Simulation summary

r2SCAN run on amorphous InGaZnO4, In atom (bonded to 6 O; 3.24 Å from the defect) at interstitial H (charge -1; as a hydroxyl; nearest metals Zn at 2.3 Å, Ga at 2.5 Å, Zn at 2.8 Å, Ga at 2.9 Å and Ga at 3.2 Å) (remark: not checked against measurements; a learned potential made the glass; it may ionize in a larger cell; metals trap two of the electrons, and in HSE06 such forms are almost never as stable as charge +1; includes a lasting rearrangement of the glass; without the cell's charged background, about 0.2 eV higher per unit of positive charge; with the core hole its sign may differ) finished: initial-state In 1s core-level binding energy shift relative to the In average in the defect-free film = -0.16 eV, In 1s binding energy shift in the initial-state approximation, relative to the same atom without the defect = 0.03 eV